[DD-RSH-CAM] ordered Mg0.5Zn0.5Se (P-4m2, no. 115), Sb_Mg defect, chemically ordered alloy: Sb–Se nearest-neighbour bond length for charge 0 = 2.70 Å, Sb displacement from the ideal lattice site, charge state 0 = 0.79 Å, Sb–Se nearest-neighbour bond length for charge -1 = 2.70 Å, Sb displacement from the ideal lattice site, charge state -1 = 0.87 Å